According to r²SCAN, copper niobium oxide (CuNb3O8) [P2_1/c] has an elastic shear modulus of 55 GPa and a Young's modulus of 146 GPa.
At the r²SCAN level, titanium tungsten nitride (TiW3N6) [P6_3/mcm] shows an elastic shear modulus of 141 GPa and a Young's modulus of 353 GPa.
According to r²SCAN, SrIn2O4 [Cmcm] has an elastic shear modulus of 67 GPa and a Young's modulus of 175 GPa.
According to r²SCAN, hafnium zirconium oxide (HfZr2O6) [Imma] has an elastic shear modulus of 42 GPa and a Young's modulus of 117 GPa.
At the r2SCAN+rVV10 level, Ca4Sb2S [I-42d] shows an elastic shear modulus of 20 GPa and a Young's modulus of 53 GPa.
At the r2SCAN+rVV10 level, Ca4Sn4Te7Se [I4mm] shows an elastic shear modulus of 28 GPa and a Young's modulus of 69 GPa.
According to r²SCAN, MgZnAl2Sb2Te2 [Pmn21] has an elastic shear modulus of 24 GPa and a Young's modulus of 62 GPa.
At the r²SCAN level, yttrium cobalt germanide (YCoGe) [P4/nmm] shows an elastic shear modulus of 56 GPa and a Young's modulus of 140 GPa.
At the r2SCAN+rVV10 level, calcium bismuth telluride (Ca3Bi2Te6) [R-3m] shows an elastic shear modulus of 21 GPa and a Young's modulus of 53 GPa.
According to r²SCAN, Rh4Pd4Ge [I4/mmm] has an elastic shear modulus of 71 GPa and a Young's modulus of 192 GPa.
According to r2SCAN+rVV10, NaAgGaAlO4 [P2/m] has an elastic shear modulus of 61 GPa and a Young's modulus of 162 GPa.
According to r2SCAN+U, copper technetium oxide (CuTcO4) [P3_121] has an elastic shear modulus of 5 GPa and a Young's modulus of 12 GPa.